Calculated properties

With a mean-field microkinetic model on r²SCAN+rVV10//rev-vdW-DF2 (worse than guessing on published processes), we obtain for NbSi$_2$ growth on the Si-terminated NbSi$_2$(10-12) surface by thermal ALD with sequential pulses of Nb(N(CH$_3$)$_2$)5 and then SiH$_2$Cl$_2$ (doses: 10 Pa for 2 s then 100 Pa for 10 s, with 5 s purges) (remark: this model missed its lab check; growth from the precursor alone may be false; the model has no sink for the precursor's carbon, so any that stays limits growth; some by-products' volatility is assumed; saturation is unsure, as dense layers rebuild the surface; no growth of NbSi2, with solid Si3N4 favoured; that may be false, as this functional puts deposition too far uphill; not yet steady) a net Nb growth per cycle (100 °C) of 0.00 atoms/nm², a net Si growth per cycle (100 °C) of 0.00 atoms/nm², a net Nb growth per cycle (200 °C) of 0.0089 atoms/nm² and a net Si growth per cycle (200 °C) of 0.018 atoms/nm².